Computed values

Within rVV10, C₃Cd₂MgN₆ [C2/m] (remark: doubtful: it includes the strain energy of another functional's geometry) is found to have an energy of mixing from MgCN2 and CdCN2 in the R-3m structure of 3.486 meV/atom.